Computed values

non-crystalline In–Ga–Zn oxide with [In]:[Ga]:[Zn] = 1:3:6, O atom (bonded to 1 Ga and 2 Zn; 3.58 Å from the defect) at an O vacancy (charge +2; the missing O was bonded to 2 Ga and 1 Zn; nearest metals Ga at 1.6 Å, Ga at 2.0 Å, Zn at 2.4 Å, Ga at 3.3 Å and Zn at 3.3 Å) / r2SCAN (remark: not checked against measurements; a learned potential made the glass; includes a lasting rearrangement of the glass; without the cell's charged background, about 0.2 eV higher per unit of positive charge; with the core hole its sign may differ) / O 1s XPS binding energy shift (initial-state approximation) referenced to the mean of all O sites in the defect-free film: -0.08 eV / change in the atom's initial-state O 1s binding energy on introducing the defect: 0.10 eV